Calculated properties

We ran DFT-r2SCAN on Sn on Ga's site in zinc-blende GaSb (space group F-43m) (charge +1) and found that its separation between the tin atom and each of its 4 nearest antimony atoms is 2.81 angstrom and its radial force constant kr between Sn and each of its 4 nearest Sb neighbours is 5.7 eV/Å².